Relaxed structures from a DFT study of CO adsorbed on Si-terminated tetragonal MoSi2(112) precovered with 9.7 CO per nm²

They can include metastable forms and reference structures, such as a clean host or a free molecule. Learned potentials proposed many of the starting structures, and made any amorphous part.

A slab (C13Mo24O13Si60), relaxed in rev-vdW-DF2 with the first 48 atoms held:
110
Lattice="12.8556 0 0 -3.222 9.6417 0 0 0 25" pbc="T T F"
Si 3.178 3.18 6
Si 9.606 3.18 6
Si -0.039 6.394 6
Si 6.389 6.394 6
Si 3.172 9.608 6
Si 9.6 9.608 6
Si 5.609 2.397 6.673
Si 12.036 2.397 6.673
Si 2.392 5.611 6.673
Si 8.82 5.611 6.673
Si -0.825 8.825 6.673
Si 5.603 8.825 6.673
Mo 1.581 1.583 7.321
Mo 8.009 1.583 7.321
Mo 4.793 4.797 7.321
Mo 11.22 4.797 7.321
Mo 1.576 8.011 7.321
Mo 8.004 8.011 7.321
Si 3.982 0.769 7.968
Si 10.41 0.769 7.968
Si 0.765 3.983 7.968
Si 7.193 3.983 7.968
Si 3.977 7.197 7.968
Si 10.404 7.197 7.968
Si 3.196 3.199 8.641
Si 9.624 3.199 8.641
Si -0.02 6.413 8.641
Si 6.407 6.413 8.641
Si 3.191 9.627 8.641
Si 9.619 9.627 8.641
Mo 5.597 2.385 9.289
Mo 12.024 2.385 9.289
Mo 2.38 5.599 9.289
Mo 8.808 5.599 9.289
Mo -0.836 8.813 9.289
Mo 5.591 8.813 9.289
Si 1.57 1.571 9.937
Si 7.997 1.571 9.937
Si 4.781 4.785 9.937
Si 11.209 4.785 9.937
Si 1.564 7.999 9.937
Si 7.992 7.999 9.937
Si 4 0.787 10.609
Si 10.428 0.787 10.609
Si 0.784 4.001 10.609
Si 7.212 4.001 10.609
Si 3.995 7.215 10.609
Si 10.423 7.215 10.609
Mo 3.217 3.2 11.296
Mo 9.602 3.17 11.323
Mo -0.064 6.42 11.318
Mo 6.404 6.393 11.299
Mo 3.168 9.602 11.306
Mo 9.612 9.627 11.286
Si 8.913 5.525 11.833
Si 2.4 5.578 11.827
Si 5.575 2.395 11.949
Si 5.534 8.834 11.894
Si -0.868 8.851 11.941
Si 12.057 2.378 12.037
Si 7.952 8.161 12.33
Si 8.01 1.595 12.649
Si 4.831 4.82 12.614
Si 11.237 4.824 12.663
Si 1.497 8.002 12.681
Si 1.543 1.569 12.875
Mo 10.346 0.747 13.216
Mo 0.816 4.087 13.153
Mo 4.056 0.775 13.315
Mo 7.252 4.008 13.327
Mo 10.348 7.281 13.293
Mo 4.029 7.229 13.364
Si 7.765 6.384 13.785
Si 9.337 9.502 13.844
Si 3.191 9.622 13.795
Si 9.738 3.135 13.878
Si 3.049 3.213 14.002
Si -0.215 6.234 14.159
Si 2.124 5.892 14.294
Si 6.197 8.262 14.383
Si 5.578 2.514 14.577
Si -0.876 8.868 14.695
C 0.709 1.012 14.842
Si 5.51 5.757 14.931
Si 0.008 2.754 15.012
C 10.421 0.774 15.227
C 9.922 6.809 15.208
C 3.617 7.818 15.232
C 4.175 0.539 15.314
C 7.719 3.964 15.291
C 6.834 1.263 15.354
C 4.257 3.547 15.354
C 11.027 3.429 15.48
O 1.564 0.359 15.728
C -0.238 7.365 15.805
O 4.616 4.738 15.961
C 6.269 7.238 16.093
C 2.134 5.541 16.186
O 7.537 1.082 16.295
O 9.695 6.643 16.333
O 10.537 0.765 16.389
O 7.909 3.989 16.438
O 3.393 8.014 16.366
O 4.352 0.431 16.465
O 10.771 3.992 16.5
C 0.574 2.818 16.904
O -0.141 7.272 16.994
O 6.695 7.318 17.198
O 1.945 5.448 17.308
O 0.867 2.589 17.975

A slab (C13Mo24O13Si60), relaxed in rev-vdW-DF2 with the first 48 atoms held:
110
Lattice="12.8556 0 0 -3.222 9.6417 0 0 0 25" pbc="T T F"
Si 3.178 3.18 6
Si 9.606 3.18 6
Si -0.039 6.394 6
Si 6.389 6.394 6
Si 3.172 9.608 6
Si 9.6 9.608 6
Si 5.609 2.397 6.673
Si 12.036 2.397 6.673
Si 2.392 5.611 6.673
Si 8.82 5.611 6.673
Si -0.825 8.825 6.673
Si 5.603 8.825 6.673
Mo 1.581 1.583 7.321
Mo 8.009 1.583 7.321
Mo 4.793 4.797 7.321
Mo 11.22 4.797 7.321
Mo 1.576 8.011 7.321
Mo 8.004 8.011 7.321
Si 3.982 0.769 7.968
Si 10.41 0.769 7.968
Si 0.765 3.983 7.968
Si 7.193 3.983 7.968
Si 3.977 7.197 7.968
Si 10.404 7.197 7.968
Si 3.196 3.199 8.641
Si 9.624 3.199 8.641
Si -0.02 6.413 8.641
Si 6.407 6.413 8.641
Si 3.191 9.627 8.641
Si 9.619 9.627 8.641
Mo 5.597 2.385 9.289
Mo 12.024 2.385 9.289
Mo 2.38 5.599 9.289
Mo 8.808 5.599 9.289
Mo -0.836 8.813 9.289
Mo 5.591 8.813 9.289
Si 1.57 1.571 9.937
Si 7.997 1.571 9.937
Si 4.781 4.785 9.937
Si 11.209 4.785 9.937
Si 1.564 7.999 9.937
Si 7.992 7.999 9.937
Si 4 0.787 10.609
Si 10.428 0.787 10.609
Si 0.784 4.001 10.609
Si 7.212 4.001 10.609
Si 3.995 7.215 10.609
Si 10.423 7.215 10.609
Mo 9.626 9.63 11.238
Mo 3.182 3.193 11.317
Mo 9.603 3.162 11.325
Mo 6.401 6.416 11.294
Mo 3.149 9.61 11.291
Mo -0.023 6.392 11.36
Si 2.392 5.61 11.847
Si 5.519 8.919 11.807
Si 5.615 2.384 11.911
Si 12.028 2.362 11.936
Si 8.823 5.546 11.901
Si -0.845 8.8 11.912
Si 8.212 8.017 12.378
Si 1.552 1.6 12.623
Si 4.853 4.838 12.588
Si 11.234 4.819 12.708
Si 1.585 8.061 12.693
Si 7.974 1.525 12.772
Mo 10.476 0.742 13.27
Mo 3.983 0.855 13.316
Mo 4.034 7.223 13.33
Mo 10.393 7.184 13.293
Mo 0.799 3.972 13.386
Mo 7.225 4.016 13.374
Si 9.699 3.205 13.842
Si 3.208 3.34 13.817
Si 6.392 7.839 13.783
Si 6.379 0.044 13.939
Si 0.035 6.482 13.975
Si 8.132 6.234 14.384
Si -1.119 9.115 14.38
Si 9.365 9.345 14.385
Si 2.311 5.814 14.456
Si -0.644 2.156 14.599
Si 5.501 2.652 14.654
Si 5.591 5.543 14.88
C 9.725 0.665 15.135
C 10.424 6.655 15.234
C 4.062 7.933 15.224
C 3.534 1.133 15.273
C 7.838 3.657 15.258
C 0.855 3.673 15.368
C 10.929 3.278 15.53
C -0.047 7.976 15.519
C 6.275 1.198 15.72
C 4.939 4.016 16.001
C -0.188 0.684 16.056
C 7.125 6.357 16.065
O 9.367 0.65 16.238
C 2.45 5.808 16.311
O 3.281 1.321 16.399
O 8.019 3.523 16.406
O 10.488 6.455 16.381
O 4.202 8.134 16.367
O 0.969 3.599 16.532
O 10.725 3.68 16.62
O 0.507 7.904 16.563
O 6.355 0.888 16.851
O 0.051 0.746 17.21
O 4.639 3.908 17.15
O 7.162 6.789 17.168
O 2.621 5.906 17.438

A slab (C13Mo24O13Si60), relaxed in rev-vdW-DF2 with the first 48 atoms held:
110
Lattice="12.8556 0 0 -3.222 9.6417 0 0 0 25" pbc="T T F"
Si 3.178 3.18 6
Si 9.606 3.18 6
Si -0.039 6.394 6
Si 6.389 6.394 6
Si 3.172 9.608 6
Si 9.6 9.608 6
Si 5.609 2.397 6.673
Si 12.036 2.397 6.673
Si 2.392 5.611 6.673
Si 8.82 5.611 6.673
Si -0.825 8.825 6.673
Si 5.603 8.825 6.673
Mo 1.581 1.583 7.321
Mo 8.009 1.583 7.321
Mo 4.793 4.797 7.321
Mo 11.22 4.797 7.321
Mo 1.576 8.011 7.321
Mo 8.004 8.011 7.321
Si 3.982 0.769 7.968
Si 10.41 0.769 7.968
Si 0.765 3.983 7.968
Si 7.193 3.983 7.968
Si 3.977 7.197 7.968
Si 10.404 7.197 7.968
Si 3.196 3.199 8.641
Si 9.624 3.199 8.641
Si -0.02 6.413 8.641
Si 6.407 6.413 8.641
Si 3.191 9.627 8.641
Si 9.619 9.627 8.641
Mo 5.597 2.385 9.289
Mo 12.024 2.385 9.289
Mo 2.38 5.599 9.289
Mo 8.808 5.599 9.289
Mo -0.836 8.813 9.289
Mo 5.591 8.813 9.289
Si 1.57 1.571 9.937
Si 7.997 1.571 9.937
Si 4.781 4.785 9.937
Si 11.209 4.785 9.937
Si 1.564 7.999 9.937
Si 7.992 7.999 9.937
Si 4 0.787 10.609
Si 10.428 0.787 10.609
Si 0.784 4.001 10.609
Si 7.212 4.001 10.609
Si 3.995 7.215 10.609
Si 10.423 7.215 10.609
Mo 12.833 0.007 11.288
Mo 3.204 3.18 11.309
Mo 9.591 3.16 11.308
Mo -0.053 6.41 11.324
Mo 6.405 6.406 11.307
Mo 3.177 9.607 11.329
Si 8.903 5.53 11.81
Si 2.385 5.577 11.839
Si 5.58 2.394 11.944
Si 12.03 2.431 11.864
Si -0.843 8.798 11.912
Si 5.547 8.828 11.909
Si 7.991 8.224 12.414
Si 1.566 1.614 12.642
Si 4.813 4.824 12.616
Si 8.037 1.591 12.668
Si 11.21 4.825 12.731
Si 1.516 7.988 12.707
Mo 0.782 4.005 13.148
Mo 10.308 7.255 13.236
Mo 4.011 0.789 13.333
Mo 7.21 4.021 13.346
Mo 10.485 0.867 13.367
Mo 4.018 7.22 13.393
Si 7.806 6.389 13.784
Si 3.172 9.617 13.84
Si 9.608 3.277 13.892
Si 9.588 9.64 13.877
Si -0.103 6.389 14.006
Si 2.996 3.207 14.06
Si 2.144 5.754 14.361
Si 6.232 8.258 14.383
Si -1.052 9.034 14.488
Si -0.613 2.531 14.573
Si 5.551 2.525 14.564
Si 5.516 5.772 14.936
C 9.889 6.928 15.179
C 3.942 0.709 15.343
C 4.255 3.577 15.348
C 7.609 3.99 15.323
C 3.54 7.756 15.264
C 10.112 0.858 15.355
C 6.686 1.242 15.447
C 10.861 3.607 15.489
C -0.308 7.647 15.656
O 4.625 4.75 15.969
C 0.271 1.913 16.145
C 6.272 7.254 16.104
C 2.003 5.375 16.21
O 9.653 6.869 16.317
O 3.292 7.936 16.394
O 3.975 0.664 16.51
O 10.032 0.887 16.513
O 7.227 1.032 16.482
O 7.798 3.998 16.471
O 10.758 4.23 16.493
O -0.143 7.414 16.806
O 0.747 1.802 17.183
O 6.668 7.343 17.218
O 1.774 5.103 17.297
C 4.293 3.041 18.635
O 5.392 2.79 18.761

A slab (C12Mo24O12Si60), relaxed in rev-vdW-DF2 with the first 48 atoms held:
108
Lattice="12.8556 0 0 -3.222 9.6417 0 0 0 25" pbc="T T F"
Si 3.178 3.18 6
Si 9.606 3.18 6
Si -0.039 6.394 6
Si 6.389 6.394 6
Si 3.172 9.608 6
Si 9.6 9.608 6
Si 5.609 2.397 6.673
Si 12.036 2.397 6.673
Si 2.392 5.611 6.673
Si 8.82 5.611 6.673
Si -0.825 8.825 6.673
Si 5.603 8.825 6.673
Mo 1.581 1.583 7.321
Mo 8.009 1.583 7.321
Mo 4.793 4.797 7.321
Mo 11.22 4.797 7.321
Mo 1.576 8.011 7.321
Mo 8.004 8.011 7.321
Si 3.982 0.769 7.968
Si 10.41 0.769 7.968
Si 0.765 3.983 7.968
Si 7.193 3.983 7.968
Si 3.977 7.197 7.968
Si 10.404 7.197 7.968
Si 3.196 3.199 8.641
Si 9.624 3.199 8.641
Si -0.02 6.413 8.641
Si 6.407 6.413 8.641
Si 3.191 9.627 8.641
Si 9.619 9.627 8.641
Mo 5.597 2.385 9.289
Mo 12.024 2.385 9.289
Mo 2.38 5.599 9.289
Mo 8.808 5.599 9.289
Mo -0.836 8.813 9.289
Mo 5.591 8.813 9.289
Si 1.57 1.571 9.937
Si 7.997 1.571 9.937
Si 4.781 4.785 9.937
Si 11.209 4.785 9.937
Si 1.564 7.999 9.937
Si 7.992 7.999 9.937
Si 4 0.787 10.609
Si 10.428 0.787 10.609
Si 0.784 4.001 10.609
Si 7.212 4.001 10.609
Si 3.995 7.215 10.609
Si 10.423 7.215 10.609
Mo 3.212 3.191 11.303
Mo 9.61 3.174 11.332
Mo -0.024 6.436 11.306
Mo 6.384 6.389 11.278
Mo 3.167 9.601 11.255
Mo 9.597 9.619 11.274
Si 5.577 2.379 11.87
Si 2.388 5.64 11.869
Si -0.832 8.834 11.921
Si 5.527 8.81 11.906
Si 12.04 2.388 12.029
Si 8.851 5.575 12.038
Si 4.797 4.797 12.546
Si 8.021 7.974 12.533
Si 8.062 1.479 12.614
Si -1.597 4.853 12.634
Si 1.565 1.58 12.71
Si 1.617 8.087 12.665
Mo 0.861 4.055 13.141
Mo 10.382 0.754 13.228
Mo -2.387 7.323 13.239
Mo 3.943 0.808 13.291
Mo 7.233 3.999 13.273
Mo 4.024 7.176 13.319
Si 6.522 6.292 13.793
Si 9.409 9.546 13.789
Si 9.721 3.13 13.863
Si 3.201 3.18 13.855
Si -0.051 6.35 13.893
Si 6.299 1.496 14.101
Si 2.33 5.589 14.459
Si 6.046 8.482 14.472
Si -0.874 8.979 14.646
C 3.358 8.176 14.912
C 0.562 0.985 15.03
Si -0.008 2.79 15.041
Si 5.259 3.948 15.006
C 7.998 4.369 15.091
C 10.359 0.95 15.224
C 9.801 7.094 15.15
C 4.071 0.794 15.287
C 11.068 3.617 15.394
C -0.026 7.573 15.62
Si 4.735 6.178 15.693
O 1.529 0.424 15.784
C 6.229 2.385 15.886
O 2.96 8.684 15.889
O 8.242 4.627 16.203
O 10.875 4.355 16.312
C 2.955 5.583 16.319
O 9.461 7.124 16.253
C 5.93 7.689 16.297
O 10.353 1.044 16.39
O 4.135 0.877 16.451
O 0.109 7.172 16.731
O 6.786 2.275 16.925
C 0.467 2.998 16.964
O 2.488 5.158 17.338
O 6.384 7.955 17.363
O 0.637 2.846 18.074
